According to harmonic transition-state theory on optB88-vdW//rev-vdW-DF2, the reaction Ru(dmpd)2* → Ru(CH3C(CH)CHC(CH2)CH3)(dmpd)* + H* on Ru(0001) precovered with 1.3 dmpd per nm² (1.59 nm² cell, dmpd: 2,4-dimethylpentadienyl) (remark: the same calculation in rev-vdW-DF2 missed its lab check on clean surfaces' barriers; may be too fast, as any rise to the separated fragments isn't counted) has a log10 of the forward rate constant in s⁻¹ (200 °C) of 11.0, a log10 of the forward rate constant in s⁻¹ (300 °C) of 11.5 and a log10 of the forward rate constant in s⁻¹ (400 °C) of 11.9.